With r²SCAN+rVV10, we obtain for a sheet of WSSe (space group No. 160) (1 monolayer) (remark: doubtful) an electron affinity χ of 3.33 eV.